crystal	space group	system	functional	remark	result
alpha-Al2O3	R-3c	C on O's site next to a vacancy of O, in its lowest form at each charge	HSE	not checked against measurements	relaxation volume (charge +1, Fermi level at the valence band top) 7.8 Å³; relaxation volume (charge +1, Fermi level at the conduction band bottom) 16.0 Å³
Mg	Im-3m	-	r2SCAN + Boltzmann transport with electron-phonon scattering	this method missed its lab check on Hall coefficients for a constant mean free path; the lattice has imaginary phonons at 295 K in one or more functionals; the phonons aren't converged	ordinary weak-field Hall coefficient at 295 K (negative if electron-like) -0.160 ×10⁻¹⁰ m³/C; phonon-limited Hall mobility at 295 K 2.6 cm²/(V s)
amorphous In-Ga-Zn oxide (In:Ga:Zn = 3:1:1)	-	O atom (bonded to 4 In; 2.85 Å from the defect) at an O vacancy holding two H (charge 0; as two H on metals; the missing O was bonded to 3 In and 1 Ga; nearest metals Ga at 1.8 Å, In at 2.3 Å, In at 2.7 Å, In at 2.7 Å and In at 3.4 Å)	r²SCAN	not checked against measurements; a learned potential made the glass; with the core hole its sign may differ	initial-state O 1s binding-energy shift (relative to its element's mean in the defect-free film) -0.24 eV; initial-state O 1s binding-energy shift (relative to the same atom without the defect) -0.21 eV
the reaction Mo(N(CH3)2)4* → Mo(CH3NCH2)(N(CH3)2)3* + H* on Si-terminated tetragonal MoSi2(112) precovered with 15.7 Si per nm²	-	1.65 nm² cell	RPBE//rev-vdW-DF2	the surface itself rearranges; the layer rearranges into a lower form than its reference; an adsorbed state may be short-lived; the barrier may be too high, as the path starts above the reactants' lowest state; the search may have missed a lower arrangement of the layer; the layer is metastable	activation barrier from the adsorbed reactant 1.22 eV
amorphous-phase ZrO₂	-	reaction Zr-O + NH3 → Zr-NH2 + H-O of one molecule with one Zr-O bond, at one 2.18 Å bond picked for a low product, with the attacked Zr bonded to 6 O, and the leaving O to 4 Zr at angles of 100°, 103° and 106° to the bond	rev-vdW-DF2 on r2SCAN+rVV10 geometries	barely checked against measurements; a learned potential made the glass; other bonds change too; probably about 0.2 eV too low, to judge by coupled cluster on molecules; the search is unsure in glasses with a metal; the attacked bond doesn't fully break	transition-state energy (relative to the free gas and the empty glass) 1.69 eV; activation barrier (from the molecule's lowest state beside the bond) 1.68 eV
SiH₄ on the bare GaSb(110) surface	-	undissociated, 0.63 molecules/nm²	r2SCAN+rVV10	-	net Bader charge on the adsorbate -0.01 e; vacuum level shift on adsorption -0.18 eV
amorphous oxide with a metal composition of In:Ga:Zn = 4:2:3	-	Ga atom (bonded to 4 O; 3.46 Å from the defect) at an O vacancy (charge 0; the missing O was bonded to 1 In, 1 Ga and 1 Zn; nearest metals In at 1.4 Å, Zn at 1.9 Å, Zn at 2.7 Å, Ga at 3.1 Å and In at 3.4 Å)	r²SCAN	not checked against measurements; a learned potential made the glass; with the core hole its sign may differ	initial-state Ga 1s binding-energy shift (relative to its element's mean in the defect-free film) 0.04 eV; initial-state Ga 1s binding-energy shift (relative to the same atom without the defect) -0.05 eV
Pca2₁ ZrO₂ with Lu on 6.25% and Ta on 6.25% of the cation sites	-	stress-free cell, one SQS of composition Zr₂₈Lu₂Ta₂O₆₄, uniform +P to -P reversal, polar ↔ spacer layers	r2SCAN+rVV10	not checked against measurements	energy of the reversed state relative to the start, with the dopants left in place -1.3 meV per formula unit; spontaneous polarization (half the charge switched along c) 53.6 μC/cm²